Simulation summary

crystal; case; functional; remark; absolute indium-115 quadrupolar coupling C_Q averaged over all indium atoms [MHz]; ⟨abs(C_Q)⟩ of ¹¹⁵In over the 11 sites with 5 In–O bonds each [MHz]; ⟨abs(C_Q)⟩ of ¹¹⁵In over the 12 sites with 6 In–O bonds each [MHz]
amorphous InGaZnO4 quenched at 3 K/ps; 24 In atoms, defect-free, quenched sample 1; HSE06 on r²SCAN geometries; "such values missed their lab check, which had only other elements; a learned potential made the glass"; 217; 248; 189